TiFe in Pm-3m; HSE06 + spin-orbit coupling; undoped electrical conductivity over relaxation time at room temperature: 240 ×10¹⁸ per Ω m s; undoped electrical conductivity over relaxation time at 600 K: 240 ×10¹⁸ per Ω m s; undoped electrical conductivity over relaxation time at 900 K: 240 ×10¹⁸ per Ω m s